Computed values

monoclinic Nb2Cs3S11 (space group P21/c); r²SCAN+rVV10; smallest sulfur–sulfur separation d_min 2.08 Å; closest Nb–S contact distance 2.22 Å; closest Cs–S contact distance 3.40 Å
rhombohedral RuLa7Cl12 (space group R-3); r²SCAN+rVV10; effective hole mass along the crystallographic c axis 2.0 m_e